First-principles data

At the PBE+D3(BJ) level, a 2D sheet of Hf4 S3 Se1 Te4 (P3m1) (1 monolayer) shows a formation enthalpy of -1.09 eV atom⁻¹.
According to PBE, neutral scandium on the yttrium site in In1 N4 Sc1 Y2 (R-3m) (calculated in a cell of 32 atoms) has a computed max. energy gap near E_F of 0.848 eV and a computed gap between the highest occupied and lowest unoccupied levels of 0.848 eV.